Calculated properties

HSE06 gives a defect pair of a Zn-on-Al substitution and an Al-site vacancy in sapphire (aluminum(III) oxide) (charge -1, spin 3/2, about C1 symmetry, nucleus: O with 3 Al at 1.87 to 1.93 Å, 3.26 Å from the atom with the most spin) (remark: the ground state is unsure) an a$_{iso}$(¹⁷O) of -16.4 MHz, an A$_{dip}$(¹⁷O) (A∥ = A$_{iso}$ + 2A_dip) of -40.6 MHz, a ¹⁷O quadrupole coupling constant of -13.1 MHz, an electric field gradient asymmetry parameter of 0.20, a spin density integrated over the atom's Voronoi cell of 0.781 electrons and a PAW-sphere s spin population of the atom of 0.012 electrons.
r2SCAN predicts that a Si-on-vanadium substitution in vanadium(III) nitride (space group P$\bar{6}$m2) has a net Bader charge of silicon of 2.50 e, a local magnetic moment on Si of 0 Bohr magnetons, a trace of the relaxation volume tensor of -0.8 Å³ and a minimum Si-N distance of 2.03 Å.
DD-RSH-CAM predicts that a Co-on-Ge substitution in quartz-type germanium(IV) oxide (remark: this charge state isn't settled) has a nearest-neighbor Co-O distance (charge state +4) of 1.95 Å, a Co off-site displacement, q = +4 of 1.92 Å, a nearest-neighbor Co-O distance (charge state +3) of 1.73 Å, a Co off-site displacement, q = +3 of 1.97 Å, a nearest-neighbor Co-O distance (charge state 0) of 1.73 Å and a Co off-site displacement, q = 0 of 0.02 Å.
HSE06 predicts that a defect pair of a S-on-O substitution and a S-on-O substitution in baddeleyite-type hafnium(IV) oxide (in its lowest form at each charge) (remark: the supercell may bias an open shell's anisotropy; not checked against measurements) has a lowest of the three principal elastic dipole components, charge -1, Fermi level pinned to the VBM (positive = lattice dilation) of 1.4 eV, an intermediate principal value of the force dipole tensor (elastic dipole, positive for dilation of the crystal) in the -1 charge state, E$_F$ at the valence band top of 24.8 eV and a highest principal component of the elastic dipole tensor, P$_{max}$ (charge state -1, Fermi level at the valence band maximum, positive for expansion of the host) of 32.5 eV.
ωB97M-V/SMD//B3LYP-D4 gives the third intermediate in the aqueous cleavage of the Si-O bond of Si(OSiH3)(OH)2-OH (a cluster model of SiO2) by HF2⁻ with NH4⁺ (3 further explicit waters, etchant at 1 mol/L, its parts already together, associative path; at this point: adduct) a Wiberg bond index of the Si–O bond to the leaving group of 0.41, a partial charge on the central Si from IAO population analysis of 1.91 e, an IAO charge q(O) of the leaving atom of -0.73 e and a Wiberg bond order of the new Si–F bond of 0.50.
G0W0@ωB97X-D3(BJ)//ωB97X-D3(BJ) predicts that gaseous Pd(CO)2 (name: dicarbonylpalladium) (remark: not checked against measurements) has an electron binding energy of occupied level 7, numbered downward from the highest with degenerate levels taken together of 35.7 eV.
RPBE predicts that an isolated Re adatom on Ta(110) (remark: the same calculation in r2SCAN+rVV10 missed its lab check on barriers) has an E$_d$ (hopping, easiest direction) of 0.858 eV.
r2SCAN predicts that an O atom (neighbours Ga at 1.91 Å (which has 5 O), Zn at 2.01 Å (4 O), In at 2.18 Å (6 O); 2.69 Å from the defect) at an O vacancy with one H 2.7 Å away (charge 0; as H on metal; the missing O was bonded to 1 In, 1 Ga and 1 Zn; the metals nearest to the vacant site are In at 2.0 Å, Zn at 2.1 Å, Zn at 2.3 Å, Zn at 3.1 Å and In at 3.2 Å) in amorphous InGaZnO4 (remark: not checked against measurements; a learned potential made the glass; the structure isn't a minimum in HSE06; it may ionize in a larger cell; this form is never the stable one in HSE06) has a ¹⁷O a$_{iso}$ of -93.0 MHz, a ¹⁷O hyperfine coupling A$_{xx}$ (smallest-magnitude principal value) of -86.0 MHz, an intermediate-magnitude principal component of the oxygen-17 hyperfine interaction of -86.0 MHz and a ¹⁷O hyperfine coupling A$_{zz}$ (largest-magnitude principal value) of -108 MHz.
DD-RSH-CAM predicts that interstitial Ni in MgZnSe2 (space group P-4m2) (an ordered alloy) (remark: a lower state may be missing; a further charge may be stable; this method missed its lab check) has a most positive stable charge state of 2 e and a minimum stable charge state of 0.00 e.
transition-state theory on ωB97M-V//r2SCAN+rVV10 predicts that the ligand transfer F* + Al(CH3)3 → CH3* + AlF(CH3)2, which hands CH3 to a top In atom (originally bonded to 3 O and 3 F; already with 2 CH3 in place of as many F; already 2.7 Å from its original site) on fluorinated bixbyite In2O3(111), with 3.4 F per nm² (1.78 nm² cell) (remark: r2SCAN+rVV10 missed its lab check on barriers; a higher saddle may lie on the way; the products lie above the transition state; the reagent may bind far more strongly at the surface's O) has a log10 k$_{ads}$→TS (s⁻¹) at 150 °C, adsorbed state as reactant of 2.5, a log10 k$_{ads}$→TS (s⁻¹) at 250 °C, adsorbed state as reactant of 4.5 and a log10 k$_{ads}$→TS (s⁻¹) at 350 °C, adsorbed state as reactant of 5.8.
ωB97M-V/SMD//B3LYP-D4 predicts that the second transition state in the aqueous cleavage of the Al-Sb bond of AlCl2(H2O)-SbH2 (a cluster model of AlSb) by HBr (3 further explicit waters, etchant at 1 mol/L, its parts already together, direct path with no adduct; at this point: Al-Br forms and Al-Sb breaks) has a Wiberg bond index of the Al–Sb bond to the leaving group of 0.56, a partial charge on the central Al from IAO population analysis of 1.02 e, an IAO charge q(Sb) of the leaving atom of 0.58 e and a forming-bond Al–Br Wiberg index of 0.13.
RPBE predicts that B lattice diffusion in face-centred cubic Cu (remark: the same calculation in r2SCAN missed its lab check) has a Q (formation + migration) of 0.88 eV.
r2SCAN + one-dimensional multiphonon theory with HSE06 coupling predicts that the Ru interstitial in ZB gallium monoarsenide (net spin 1 μB at charge +1 and 2 μB at charge 0) (remark: the carrier changes its orbital on the way; other routes probably dominate; such values missed their lab check badly, and real capture can be far faster) has an electron-capture cross section of the +1 charge state at 300 K, direct multiphonon process of 3.8e-22 cm².
r2SCAN+rVV10 predicts that the reaction Si-N + HCl → Si-Cl + H-N of one molecule with one Si-N bond in a-Si$_2$N$_2$O (lowest found in a search over such bonds) (remark: this method missed its lab check on reaction energies; a learned potential made the glass) has an E(product) − E(empty glass) − E(free molecule) of -1.31 eV.
HSE06 on r2SCAN geometries predicts that a Ga atom (neighbours O at 1.85, 1.89 and 1.98 Å; nearest metal Ga at 3.14 Å; 2.42 Å from the defect) with the most spin in its sphere at an O vacancy with one H 3.4 Å away (charge 0; as H on metal; the missing O was bonded to 3 Ga; the metals nearest to the vacant site are Ga at 2.2 Å, Ga at 2.4 Å, Ga at 2.6 Å, Ga at 3.1 Å and Ga at 3.3 Å) in amorphous Ga$_2$O$_3$ (remark: a learned potential made the glass; this form is never the stable one in HSE06) has an integrated s spin density within the atom's PAW sphere of 0.237 electrons, an atomic p spin population (PAW sphere) of 0.142 electrons and a d-projected spin population within the atomic PAW sphere of 0.001 electrons.
r2SCAN predicts that 3C-SiC:Mg (F-43m, 1.56% of Si sites, [Mg] = 7.6×10²⁰ cm⁻³) (periodic array of neutral dopants, at the undoped r2SCAN lattice, no spin-orbit coupling) (remark: not checked against measurements; the valence band edge is ill-defined) has a theoretical centre of gravity of the lowest minority-spin impurity band in the gap above the valence-band edge of 0.15 eV, a theoretical lower edge of the lowest minority-spin in-gap impurity band relative to the VBM of -0.05 eV, a theoretical upper edge of the lowest minority-spin in-gap impurity band above the VBM of 0.60 eV, an occupation of the lowest in-gap minority-spin impurity band of 93 %, a share on Mg of the lowest minority-spin impurity band in the gap of 6 % and a contribution of the neighbors of Mg to the lowest minority-spin impurity band in the gap of 48 %.
RPBE on r2SCAN geometries predicts that a Zr-on-Si substitution in rhodium monosilicide (space group Pnma) (rich limits set by the pure elements or spontaneous vacancies, ignoring other compounds) (remark: not checked against measurements) has a Zr impurity formation energy in the Rh-rich limit, referenced to bulk Zr of -0.18 eV and a Zr impurity formation energy in the Si-rich limit, referenced to bulk Zr of 1.40 eV.
HSE06 predicts that a defect pair of a Hf-on-Si substitution and the Cu interstitial in alpha-quartz silicon(IV) oxide (space group P3$_2$21) (charge +2, spin 1/2, about C1 symmetry, nucleus: Cu with 4 O at 1.89 to 2.24 Å, part of the defect and with the most spin) (remark: transition-metal guests' couplings missed their lab check; much of the isotropic part may be the PAW potential's error; the orbital term is left out, and may be large) has a ⁶³Cu principal hyperfine coupling constant (smallest in magnitude) of -57.2 MHz, a ⁶³Cu hyperfine A-tensor eigenvalue with the second-largest absolute value of -493 MHz, a largest-magnitude principal ⁶³Cu HFCC of 545 MHz and a core-electron part A$_{1c}$ of the ⁶³Cu contact hyperfine coupling of -234 MHz.
optB86b-vdW on r2SCAN geometries gives Ag migration by the vacancy mechanism in HfB2 (space group P6/mmm) (on Hf's site, paired with a vacancy of Hf) (remark: the same calculation in r2SCAN missed its lab check; may not be converged with the cell's size) a Q at fixed vacancy concentration of 5.05 eV.
ωB97X-D3(BJ) gives the gas-phase reaction of Ir(Me-amd)(CO)$_2$ with N$_2$H$_4$ by oxidative addition to form Ir(Me-amd)(NH$_2$)$_2$(CO)$_2$ (Me-amd: N,N'-dimethylacetamidinate) (remark: spin-contaminated) an entropy of activation at 298 K with respect to the free reactants (singlet channel, 1 bar standard state) of -194.9 J/(mol K) and a zero-point energy correction to the activation enthalpy from separated reactants (singlet pathway) of -0.9 kJ/mol.
r2SCAN on HSE06 geometries predicts that a defect pair of a Ga-on-Si substitution and Si on the C site in 4H-carborundum (4H polytype, charge 0, spin 1/2, on the hexagonal site of Si and the quasi-cubic site of C, about Cs symmetry, nucleus: C with 4 Si at 1.86 to 1.89 Å, 6.19 Å from the atom with the most spin, mean of 2 alike) has a spin density integrated over the atom's Voronoi cell of 0.030 electrons.
r2SCAN predicts that an In atom (bonded to 5 O; 3.64 Å from the defect) at an O vacancy holding two H (charge +2; as one H on metal and a hydroxyl; the missing O was bonded to 3 In and 1 Zn; nearest metals Zn at 1.7 Å, In at 2.0 Å, In at 2.6 Å, In at 3.0 Å and In at 3.6 Å) in amorphous In-Zn-O with In:Zn = 1:3 (remark: such values missed their lab check, which had only other elements; a learned potential made the glass) has a QCC C_Q for In-115 of 262 MHz and a quadrupolar asymmetry parameter η$_Q$ of 0.47.
r2SCAN predicts that Na diffusing by the vacancy mechanism in tungsten hemicarbide (space group P$\bar{3}$1m) (on W's site, paired with a vacancy of W) has a Bader charge of Na in the lowest-energy configuration of 0.79 e, a Na magnetic moment in the lowest-energy configuration of 0 Bohr magnetons, a defect-induced volume change upon relaxation, lowest-energy state of -3.0 Å³, a minimum Na-C distance in the ground state of 2.26 Å and a minimum Na-W distance in the ground state of 2.79 Å.
r2SCAN+rVV10 predicts that a shorted capacitor of polar (Pca21) ZrO2 (001) between C-ended TiC(111) electrodes (8 cation planes thick, rock-salt TiC strained to fit the film, single domain, polarization counted from cubic fluorite, polarity named as it started, at the interface that the polarization points toward) (remark: not checked against measurements; the film didn't stay uniform, so its phase and any polarization are only the starting ones; an electrode reconstructed; an interface reacted; the film reconstructed here) has a density of atomic contacts across the interface between film-side O and electrode-side Ti of 11.3 per nm², a smallest interatomic separation between film-side O and electrode-side Ti of 2.00 Å, a mean interfacial bond length between film O and electrode Ti of 2.11 Å, a density of atomic contacts across the interface between film-side Zr and electrode-side C of 26.3 per nm², a smallest interatomic separation between film-side Zr and electrode-side C of 2.24 Å and a mean interfacial bond length between film Zr and electrode C of 2.54 Å.